Calculated properties

[PBE0-D3(BJ)] gaseous CHCCHCCO: shortest C-H distance = 1.060 Å, largest C-H bond distance = 1.09 Å, d_min(C-C) = 1.200 Å, largest C-C bond distance = 1.41 Å, bond length d(C–O) = 1.16 Å